With r²SCAN, we obtain for a free-standing 0.75 nm diameter [111] nanowire of RhSi [P213] (28 atoms per repeat, as Rh14Si14, 300 K, current along the wire) (remark: not checked against measurements; partly reconstructed from the ideal cut) a ballistic conductance (Fermi level shifted by -0.2 eV) of 1.22 G₀, a ballistic conductance (Fermi level shifted by -0.1 eV) of 0.803 G₀, a ballistic conductance (Fermi level shifted by +0.1 eV) of 0.766 G₀ and a ballistic conductance (Fermi level shifted by +0.2 eV) of 0.409 G₀. Calculations on Al₃Sc [Pm3̄m] (L1_2 structure, uniaxial tension along [111], all other stress components relaxed) with r²SCAN yield a volume change (at 1% tensile strain) of 0.7 %, a volume change (at 2.5% tensile strain) of 1.8 %, a volume change (at 5% tensile strain) of 3.6 %, a volume change (at 7.5% tensile strain) of 5.5 %, a volume change (at 10% tensile strain) of 7.6 % and a volume change (at 12.5% tensile strain) of 9.8 %. Calculations on the gas-phase dissociative electron attachment e⁻ + BOCl → BCl + O⁻ with ωB97M-V//ωB97X-D3(BJ) (remark: not checked against measurements) yield a thermochemical threshold energy at 0 K of 6.72 eV. With B3LYP-D4/C-PCM, we obtain for the second transition state in the aqueous cleavage of the Si-N bond of Si(OSi(OH)3)(OH)2-NHSiH3 (a cluster model of nitride with silica on it) by acid hydrolysis with H3O⁺ (3 further explicit waters, etchant at 1 mol/L, associative path; at this point: H transfer) a Si-N distance (bond to the leaving group) of 1.970 Å and a magnitude of the imaginary frequency of 538 cm-1. With RPBE//r²SCAN+rVV10, we obtain for the etch step (*O)2Si(OH)2 + H2O(g) + NH3(g) → (*O)Si(OH)3 + *OH + NH3(g) (H2O breaking the Si-O back bond, with NH3 as the proton's relay) on α-quartz SiO2(0001) with 9.7 geminal silanols per nm² (1.44 nm² cell) (remark: r2SCAN+rVV10 missed its lab check on barriers) an activation barrier (from the adsorbed state) of 1.98 eV, a transition-state energy (relative to the separated reactants) of 1.46 eV and a reverse barrier (from the adsorbed products) of 0.31 eV. With PBEsol (partly with r²SCAN force constants) + T-matrix and Boltzmann transport, we obtain for Sn on the As site in GaAs (charge state -1, free-carrier scattering neglected, defect concentration 1 × 10²⁰ cm⁻³) (remark: the same calculation in r2SCAN missed its lab check on dopants that give free carriers; the defect's scattering is probably a little low) a reduction of the lattice thermal conductivity at 300 K of 27 % and an added thermal resistivity at 300 K of 11 m K/kW. With rev-vdW-DF2, we obtain for SiBr₃CH₃(ads) on Si-terminated TiSi₂(111), C54 phase (remark: this method missed its lab check) an adsorption energy (negative if bound) of -0.47 eV and a formation energy (against CH4(g), SiH4(g), HBr(g) and H2(g)) of -2.72 eV. Calculations on the band of the O-H stretch of hydrogen-bonded OH bonded to two Hf (one mode per cell) at the reacting site before the step O-H* + ZnEt2 → O-ZnEt* + C2H6 on hydroxylated monoclinic HfO2(-111), with 2.3 terminal OH and 2.3 bridging OH per nm² (1.3 nm² cell) with PBEsol (remark: such values missed their lab check in r2SCAN+rVV10) yield a harmonic wavenumber of 2688 cm-1. With scalar-relativistic CCSD(T), we obtain for a two-atom system of uncharged Li and Se in free space (lowest electronic state found, head-on collision, vs. center-of-mass energy) (remark: not checked against measurements) a distance of closest approach (at 1 eV) of 1.540 Å, a distance of closest approach (at 3 eV) of 1.428 Å, a distance of closest approach (at 10 eV) of 1.209 Å, a distance of closest approach (at 30 eV) of 0.935 Å, a distance of closest approach (at 100 eV) of 0.667 Å and a distance of closest approach (at 300 eV) of 0.4676 Å. Calculations on the gas-phase dissociative ionization e⁻ + SnF4(NHMe2) → SnF3(NHMe2) + F⁺ + 2 e⁻ with B2GP-PLYP-D3(BJ)//ωB97X-D3(BJ) (remark: not checked against measurements) yield a thermochemical threshold energy at 0 K of 22.15 eV. Calculations on gaseous SiClBr2I⁻ (doublet, anion of: dibromochloroiodosilane) with ωB97X-D3(BJ) yield a Hirshfeld charge on the Si atom of 0.12 e, a Hirshfeld charge on the Cl atom of -0.21 e, a least positive Hirshfeld charge on one Br atom of -0.31 e, a most positive Hirshfeld charge on one Br atom of -0.23 e, a Hirshfeld charge on the I atom of -0.37 e and a Hirshfeld spin population on the Si atom of 0.39. With HSE06 + one-dimensional multiphonon theory, we obtain for Ti on Ge's site in rutile GeO2 [P42/mnm] (net spin 0 μB at charge 0 and 1 μB at charge -1) (remark: such values missed their lab check badly, and real capture can be far faster) a direct multiphonon capture cross-section at 300 K (electron capture at charge 0) of 3.7e-18 cm², a direct multiphonon capture cross-section at 150 K (electron capture at charge 0) of 3.5e-18 cm², a direct multiphonon capture cross-section at 450 K (electron capture at charge 0) of 5.2e-18 cm², a direct multiphonon capture coefficient at 300 K (electron capture at charge 0) of 8.3e-11 cm³/s and an activation energy of the capture cross-section near 300 K (electron capture at charge 0) of 0.02 eV.